r²SCAN gives the (110) surface plane of triclinic Ag$_2$PdCoF$_6$ (P-1) (slab thickness = 12.8 Å) a surface formation energy of 0.68 J/m^2.

sX-LDA predicts that the (100) surface plane of monoclinic La$_4$BBrCl$_4$ (C2/m) (slab thickness = 8.6 Å) (remark: doubtful: it includes the strain energy of another functional's geometry) has a surface formation energy of 0.15 J/m^2.

HSE gives the (101) surface plane of tetragonal Y$_5$AgIn$_4$ (P4/mmm) (slab thickness = 10.5 Å) (remark: doubtful: it includes the strain energy of another functional's geometry) a surface formation energy of 1.24 J/m^2.

r2SCAN+SOC predicts that the (11-20) surface plane of rhombohedral Ba$_2$PtCuZn$_6$ (R-3m) (slab thickness = 9.9 Å) (remark: doubtful: it includes the strain energy of another functional's geometry) has a surface formation energy of 0.86 J/m^2.

HSE gives the (110) surface of Hf2Pt2InSb (I-42d) (4.5 Å film) (remark: doubtful: it includes the strain energy of another functional's geometry) a surface formation energy of 1.72 J/m^2.

r²SCAN gives the (001) surface plane of orthorhombic CoPt$_5$Ni$_6$ (Immm) (slab thickness = 11.2 Å) a surface formation energy of 2.16 J/m^2.

MACE-MPA-0 (machine-learned potential) predicts that the (100) surface of Mn2FeCo (I4/mmm) (5.2 Å film) has a surface formation energy of 2.39 J/m^2.

EAM (force field) predicts that the (110) surface plane of tetragonal Pt$_3$PdNi$_4$ (P4mm) (slab thickness = 7.6 Å) has a surface formation energy of 2.24 J/m^2.

r2SCAN+SOC predicts that the (110) surface plane of orthorhombic Ta$_2$CN (Cmc2$_1$) (slab thickness = 12.4 Å) (remark: doubtful: it includes the strain energy of another functional's geometry) has a surface formation energy of 2.91 J/m^2.

TPSS gives the (001) surface plane of orthorhombic CdTe (Pnma) (slab thickness = 15.3 Å) (remark: doubtful: it includes the strain energy of another functional's geometry) a surface formation energy of 0.08 J/m^2.

MACE-MPA-0 (machine-learned potential) gives the (0001) surface plane of rhombohedral Nb$_4$W$_3$ (R-3m) (slab thickness = 6.5 Å) a surface formation energy of 3.27 J/m^2.

r2SCAN+D3(BJ) gives the (010) surface plane of monoclinic Sc$_2$S$_3$ (C2/c) (slab thickness = 5.4 Å) a surface formation energy of 0.76 J/m^2.

GGA-PBEsol predicts that the (010) surface plane of orthorhombic MgHg$_2$Te$_3$ (Imm2) (slab thickness = 13.8 Å) has a surface formation energy of 0.17 J/m^2.

BEEF-vdW gives the (101) surface plane of tetragonal Ba$_5$Sr$_4$Mg (P4/mmm) (slab thickness = 17.2 Å) (remark: doubtful: it includes the strain energy of another functional's geometry) a surface formation energy of 0.43 J/m^2.

LDA predicts that the (110) surface plane of tetragonal Hf$_5$RuRh$_4$ (P4/mmm) (slab thickness = 9.3 Å) (remark: doubtful: it includes the strain energy of another functional's geometry) has a surface formation energy of 2.10 J/m^2.

GGA-PBEsol gives the (010) surface plane of monoclinic Li$_3$AlGa$_2$O$_6$ (Cm) (slab thickness = 13.8 Å) a surface formation energy of 0.79 J/m^2.

HSE gives the (100) surface plane of monoclinic Ti$_2$Te$_3$ (C2/m) (slab thickness = 12.0 Å) (remark: doubtful: it includes the strain energy of another functional's geometry) a surface formation energy of 0.05 J/m^2.

r²SCAN gives the (100) surface of TaNb6Mo2 (C2/m) (9.7 Å film) a surface formation energy of 2.94 J/m^2.

BLYP predicts that the (001) surface plane of orthorhombic TaAsTe (Immm) (slab thickness = 19.3 Å) (remark: doubtful: it includes the strain energy of another functional's geometry) has a surface formation energy of 0.56 J/m^2.

r2SCAN+D3(BJ) gives the (110) surface plane of orthorhombic Ag$_2$SnTiS$_4$ (Pmn2$_1$) (slab thickness = 10.5 Å) a surface formation energy of 0.29 J/m^2.

r2SCAN+SOC gives the (111) surface plane of cubic Ti$_3$Te (Pm-3m) (slab thickness = 7.1 Å) a surface formation energy of 1.35 J/m^2.

HISS gives the (110) surface plane of cubic V$_3$W (Fm-3m) (slab thickness = 4.3 Å) (remark: doubtful: it includes the strain energy of another functional's geometry) a surface formation energy of 3.15 J/m^2.

vdW-DF2 gives the (11-20) surface of Li2ZrF6 (P-31m) (10.0 Å film) (remark: doubtful: it includes the strain energy of another functional's geometry) a surface formation energy of 0.92 J/m^2.

PET-OMat-S (machine-learned potential) predicts that the (110) surface plane of tetragonal Hf$_2$Pd$_3$Ag (P4mm) (slab thickness = 4.8 Å) has a surface formation energy of 1.41 J/m^2.

rSCAN predicts that the (100) surface plane of monoclinic RbSnCl$_3$ (P2$_1$/m) (slab thickness = 10.9 Å) (remark: doubtful: it includes the strain energy of another functional's geometry) has a surface formation energy of 0.11 J/m^2.

r²SCAN predicts that the (100) surface plane of tetragonal LuAu$_4$ (I4/m) (slab thickness = 9.9 Å) has a surface formation energy of 1.38 J/m^2.

r2SCAN+rVV10 gives the (100) surface plane of orthorhombic BaCoO$_3$ (Cmcm) (slab thickness = 5.7 Å) a surface formation energy of 0.80 J/m^2.

GGA-PBEsol predicts that the (010) surface of WRh2 (Pnma) (6.5 Å film) has a surface formation energy of 2.98 J/m^2.

HSE predicts that the (010) surface of Cu4ZnAl (C2/m) (3.5 Å film) (remark: doubtful: it includes the strain energy of another functional's geometry) has a surface formation energy of 1.44 J/m^2.

r2SCAN+SOC gives the (010) surface plane of monoclinic PdAu$_2$Sn$_2$Sb$_2$ (C2/m) (slab thickness = 10.6 Å) (remark: doubtful: it includes the strain energy of another functional's geometry) a surface formation energy of 0.74 J/m^2.

HSE12s gives the (10-10) surface plane of hexagonal Al$_5$Si (P-62m) (slab thickness = 12.7 Å) (remark: doubtful: it includes the strain energy of another functional's geometry) a surface formation energy of 1.02 J/m^2.

GGA-PBEsol predicts that the (111) surface plane of cubic Rb$_2$ReCl$_6$ (Fm-3m) (slab thickness = 23.0 Å) (remark: not the ground state) has a surface formation energy of 0.07 J/m^2.